{"formula": "NaPtPS4", "sg": "I4/mcm", "xc": "r2SCAN", "lowest optical phonon at the zone centre (negative if imaginary) [cm⁻¹]": 56.90, "mean electronic relative permittivity": 4.949, "long-wavelength refractive index (mean over directions)": 2.225}